Simulation summary

Be2GaTi3 [P-3m1], Ga_Be (q = 0), 36-atom supercell, referenced to the pure elements by SevenNet-l3i5 (machine-learned potential) -> defect formation energy -0.4 eV
CoSO [P3m1], neutral S-on-Co antisite, 27-atom cell, from the pure elements by PBEsol (remark: doubtful: it includes the strain energy of another functional's geometry) -> defect formation energy 0.8 eV